Task: estimate the DFT-PBEsol result for Sn at the bcc Mo Σ11 (113)[1-10] symmetric tilt boundary (1 solute atom per 0.99 nm²) (remark: the same calculation in r2SCAN missed its lab check).
Answer: solute segregation energy to the lowest-energy site from a substitutional site in bulk Mo (negative if bound) -1.27 eV